Computed values

At the DFT (PBEsol) level, CuAlCl4 (I-4) (remark: without LO-TO splitting) shows a top optical phonon of 469 cm-1. According to WC, monoclinic Cd$_5$MgS$_6$ (Cm, No. 8) ((010)-plane biaxial strain: -1.2%) has an energy relative to the unstrained cell of 1.890 meV/atom and a mean in-plane stress, positive in tension of -1.019 GPa. At the PBEsol+D3(BJ)-ATM level, orthorhombic Ta$_2$O$_5$ (Cmmm, No. 65) ([001]–[100] shear strain: +4.5%) (remark: without LO-TO splitting) shows a top optical phonon of 861 cm-1. According to RPA@r2SCAN, γ-Ge$_3$N$_4$ (Fd$\bar{3}$m, No. 227) has an energy of formation of -0.04 eV/atom. Experimentally, Ge3N4 (phase not stated) has a formation enthalpy of -65.3 kJ/mol (298 K). According to DFT (PBEsol), tetragonal ReFeNb$_{10}$ (I4/mmm, No. 139) has a computed band gap of 0.00 eV. According to DD-RSH-CAM, tetragonal Al$_2$ScN$_3$ (I$\bar{4}$m2, No. 119) (uniaxial strain ∥ [001]: -1%) has a computed smallest direct gap of 4.307 eV. At the SevenNet-0 (machine-learned potential) level, orthorhombic AlSc$_2$GaN$_4$ (Pmmm, No. 47) shows a lowest optical phonon at the zone centre (negative if imaginary) of -166.7 cm⁻¹. According to DFT (PBEsol), tetragonal WTiGe (P4/nmm, No. 129) (remark: doubtful: the cell is unstable against strain in DFT) has an elastic constant C11 of 196.2 GPa, an elastic constant C12 of 229.9 GPa, an elastic constant C13 of 153.3 GPa, an elastic constant C33 of 330.8 GPa and an elastic constant C44 of -70.53 GPa.